Calculated properties

Calculations on Co substituting for Pt in L12 YPt3 in Pm-3m (1 in 24) with SevenNet-0 (machine-learned potential) yield a substitution energy of 1.27 eV.

With DFT-r2SCAN, we obtain for tetragonal CdGeTe4Tl2(100) surface in I-42m (thickness t = 4.2 Å) a surface energy of 0.23 J/m².

With DFT-PBEsol, we obtain for trigonal N3Ti2Zr in P-3m1 a lattice constant a of 3.061 Å and a lattice constant c of 7.487 Å.

Calculations on As substituting for S (next to 1 Pt and 2 Sn) in SnPtS4 in P2/m (under -2.25% of biaxial strain in the (001) plane ({10-10} on the underlying hexagonal axes), 25% As) with PBE+D3(BJ) yield a calculated gap between filled and empty levels of 0.000 eV.

Calculations on wurtzite magnesium selenide(10-10) surface (thickness t = 14.6 Å) with PET-MAD-S 1.6 (machine-learned potential) yield a surface energy of 0.50 J/m².

Calculations on C40 vanadium disilicide(0001) surface in P6_222 (thickness t = 6.3 Å) with DFT (LDA) yield a net moment of 0.18 μB per atom.

Calculations on a (110)-oriented film of Rh (rhodium) (around 8 angstroms thick, outermost rhodium swapped out for copper) with rev-vdW-DF2 yield a work function of 5.02 eV.

Calculations on In2Ga2PAs3 in R3m with r²SCAN+D3(BJ) yield a calculated widest gap near the Fermi level of 0.474 eV and a calculated gap between filled and empty levels of 0.474 eV.

Calculations on the (100) surface of TiNiGeSi in Pmn21 (7.6 Å film) with DFT-PBE (remark: doubtful: it includes the strain energy of another functional's geometry) yield a surface energy of 1.08 J/m².

With DFT-HSE06, we obtain for a sheet of Sc2Ge2S5 in P-3m1 (2 layers) an electron affinity of 4.80 eV.

Calculations on the (010) surface of Zn3SSeTe in Cm (8.2 Å film) with DFT-PBE yield a mean distance to the nearest neighbour of 2.389 Å, a distance between the film's outermost nuclei of 6.924 Å and a shortest distance between two atoms of 2.287 Å.

Calculations on trigonal Rh3Si2(0001) surface in P-3m1 (thickness t = 20.2 Å) with DFT-PBEsol yield a work function of 4.79 eV.

Calculations on monoclinic CoGeIrSi in P2_1 with DFT-PBE yield a lowest optical phonon at the zone centre (negative if imaginary) of 57.95 cm⁻¹.

With PBE0, we obtain for a neutral Ge vacancy (site 5 of 11) in Ge11Si in P3m1 (48-atom cell) (remark: doubtful: the moment doesn't fit the electron count, so bands are partly filled on this k-mesh) a calculated gap between filled and empty levels of 0.000 eV, a net spin moment of the cell of 0.997 μB and a largest spin moment on one atom of 0.227 μB.

Calculations on orthorhombic AlAs4Ga4P in Imm2 with DFT-PBEsol yield a calculated smallest direct gap of 0.897 eV.

With DFT-r2SCAN, we obtain for a Bi dopant on a Sn site in hexagonal NaPSn in P6_3mc (substituted fraction x = 1/8) a lattice constant a of 3.935 Å, a lattice constant c of 11.64 Å, a mean distance from the doped site to its 3 nearest neighbours of 2.677 Å and a change in volume per atom of 1.677 %.